crystal, space group, functional, result
MnGeO4, "Cmmm, No. 65", r2SCAN+U, mean spins with what they induce (Mn) 3 μB
RuMg23Y6, "Fm-3m, No. 225", DFT (r2SCAN), shear modulus 20.6 GPa; Young's modulus 53.4 GPa; Poisson ratio 0.29; density 2.71 g/cm³; hydrostatic bulk modulus 42.9 GPa; universal anisotropy index 2.0
TiAlCa2O6, "P21/c, No. 14", DFT (r2SCAN), quadrupole coupling size (Al) 0.365 MHz; highest NQR line (Al) 0.107 MHz; field gradient Vzz (Ti) 0.34 ×10²¹ V/m²; field gradient's asymmetry (Ti) 0.27; quadrupole coupling size (Ti) 2.04 MHz; highest NQR line (Ti) 0.435 MHz
GaFe4Ta, "F-43m, No. 216", DFT (r2SCAN), field gradient Vzz (Ta) 0.00 ×10²¹ V/m²; field gradient Vzz (Fe) -9.33 ×10²¹ V/m²; field gradient's asymmetry (Fe) 0.00; field gradient Vzz (Ga) 0.00 ×10²¹ V/m²